Computed values

Q: What does DFT-PBEsol give for hexagonal CsBrCl$_{2}$ (P6$_{3}$/mmc, No. 194) (remark: doubtful)?
A: The hole mass (harmonic mean over directions) is 2.128 m_e.